Computed values

WC predicts that As2BeK2Rb2 (space group R-3m) (remark: doubtful) has a hole effective mass (harmonic mean over directions) of 1.491 mₑ.
GGA-PBEsol predicts that Al4N6ScY (space group Pm) has a hole effective mass (harmonic mean over directions) of 0.424 mₑ and a mixing energy relative to YSc5N6 and YAl5N6 in the P2/m structure of 85.77 meV atom⁻¹.
r²SCAN gives Cs2S4Sn2Sr (space group C2/m) a hole effective mass (harmonic mean over directions) of 0.666 mₑ.
GGA-PBEsol gives BaLu2O5Sr2Te (space group I4mm) a hole effective mass (harmonic mean over directions) of 0.786 mₑ and a mixing energy relative to Sr3Lu2O5Te and Ba3Lu2O5Te in the P4/mmm structure of -7.417 meV atom⁻¹.
r²SCAN predicts that Al7GaN4P4 (space group P1) (remark: doubtful) has a hole effective mass (harmonic mean over directions) of 0.481 mₑ.
rVV10 gives a sheet of SnGeS3 (space group P21/c) (1 layer) a hole effective mass (harmonic mean over directions) of 1.014 mₑ.
GGA-PBEsol predicts that SrYAgSSe2 (space group Cmcm) has a hole effective mass (harmonic mean over directions) of 0.370 mₑ, a Hill shear modulus of 30.34 GPa, a polycrystalline Young's modulus (Hill) of 77.05 GPa, a Voigt-Reuss-Hill Poisson ratio ν_VRH of 0.270, a polycrystalline longitudinal elastic wave velocity vl of 4.154 km/s and a transverse acoustic velocity vT in polycrystalline form of 2.333 km/s.
rev-vdW-DF2 predicts that AlGa6InS2Te6 (space group Cm) has a hole effective mass (harmonic mean over directions) of 0.249 mₑ and a mixing energy relative to InGa3Te3S and AlGa3Te3S in the P3m1 structure of -8.102 meV atom⁻¹.
LAK predicts that a sheet of PbO (space group Pnma) (4 layers) has a hole effective mass (harmonic mean over directions) of 2.341 mₑ.
rVV10 gives a nanosheet of ordered In0.25Ga0.75Se (space group Cm) (1 ML) a hole effective mass (harmonic mean over directions) of 3.300 mₑ.
r²SCAN predicts that Hf2LaO14Y3Zr2 (space group C2/m) (remark: doubtful) has a hole effective mass (harmonic mean over directions) of 0.815 mₑ.
HSE predicts that Ba2GeO2Te2 (space group P2_1/m) (remark: doubtful) has a hole effective mass (harmonic mean over directions) of 0.791 mₑ.
GGA-PBEsol predicts that CsH3Na2 (space group Immm) has a hole effective mass (harmonic mean over directions) of 1.006 mₑ, a Hill shear modulus of 11.61 GPa, a polycrystalline Young's modulus (Hill) of 28.34 GPa, a Voigt-Reuss-Hill Poisson ratio ν_VRH of 0.221 and a polycrystalline longitudinal elastic wave velocity vl of 3.506 km/s.
OFR2 gives Li5NaO6 (space group R32) a hole effective mass (harmonic mean over directions) of 1.980 mₑ.
AK13 predicts that Sn2S3 (ditin trisulfide) (space group R-3) has a hole effective mass (harmonic mean over directions) of 1.206 mₑ.
DFT-LDA predicts that Mg4S3Se2Zn (space group Cm) (remark: doubtful) has a hole effective mass (harmonic mean over directions) of 0.526 mₑ.
rVV10 predicts that a nanosheet of CaPS3 (space group R-3) (2L) has a hole effective mass (harmonic mean over directions) of 2.291 mₑ.
HSE gives CdLi2Rb2Se4Zn (space group C222) a hole effective mass (harmonic mean over directions) of 0.668 mₑ and a mixing energy relative to RbLiZnSe2 and RbLiCdSe2 in the I-4m2 structure of -2.944 meV atom⁻¹.
r²SCAN gives Al2NP (space group Pmc21) a hole effective mass (harmonic mean over directions) of 0.449 mₑ.
LDA+U gives InO8ScW2 (space group P-3m1) (remark: doubtful) a hole effective mass (harmonic mean over directions) of 1.514 mₑ.
mBJ predicts that CaN4O8Ta4Zn3 (space group P-42m) has a hole effective mass (harmonic mean over directions) of 0.500 mₑ.
r²SCAN predicts that LaO6ScSnSr (space group R3) has a hole effective mass (harmonic mean over directions) of 1.443 mₑ.
GGA-PBEsol predicts that BeCd4Te5 (space group Imm2) has a hole effective mass (harmonic mean over directions) of 0.201 mₑ, a Hill shear modulus of 16.89 GPa, a polycrystalline Young's modulus (Hill) of 44.88 GPa, a Voigt-Reuss-Hill Poisson ratio ν_VRH of 0.329 and a polycrystalline longitudinal elastic wave velocity vl of 3.376 km/s.
r²SCAN gives LaO12SbY6 (space group R-3) a hole effective mass (harmonic mean over directions) of 1.910 mₑ.
DFT-LDA predicts that BaPbAl4O8 (space group Pm) has a hole effective mass (harmonic mean over directions) of 1.574 mₑ.
GGA-PBEsol predicts that CdGaNO (space group Pca2_1) has a hole effective mass (harmonic mean over directions) of 0.798 mₑ, a Hill shear modulus of 50.60 GPa, a polycrystalline Young's modulus (Hill) of 135.9 GPa, a Voigt-Reuss-Hill Poisson ratio ν_VRH of 0.343 and a polycrystalline longitudinal elastic wave velocity vl of 5.659 km/s.
r²SCAN predicts that AgCuAlGaSe4 (space group Pm) has a hole effective mass (harmonic mean over directions) of 0.274 mₑ, a Hill shear modulus of 21.82 GPa, a polycrystalline Young's modulus (Hill) of 58.79 GPa, a mixing energy relative to AgCuAl2Se4 and AgCuGa2Se4 in the Amm2 structure of 0.667 meV atom⁻¹, a Voigt-Reuss-Hill Poisson ratio ν_VRH of 0.347 and a polycrystalline longitudinal elastic wave velocity vl of 4.224 km/s.
DFT-LDA gives ordered Rb0.5K0.5N3 (space group I422) a hole effective mass (harmonic mean over directions) of 1.341 mₑ, a Hill shear modulus of 14.12 GPa, a polycrystalline Young's modulus (Hill) of 37.20 GPa, a highest Γ-point phonon frequency of the simulation cell of 2121 cm-1, a Voigt-Reuss-Hill Poisson ratio ν_VRH of 0.317 and a polycrystalline longitudinal elastic wave velocity vl of 4.373 km/s.
r²SCAN+D3(BJ) gives O3PbRu (space group P2_1/m) a hole effective mass (harmonic mean over directions) of 0.631 mₑ.
r²SCAN+SOC gives Se2TeZn3 (space group I-4m2) a hole effective mass (harmonic mean over directions) of 0.233 mₑ.
r²SCAN+SOC predicts that CaLaPTe (space group R3m) has a hole effective mass (harmonic mean over directions) of 0.358 mₑ.
DFT-LDA predicts that Ba2FO3Y (space group P4/nmm) has a hole effective mass (harmonic mean over directions) of 1.154 mₑ.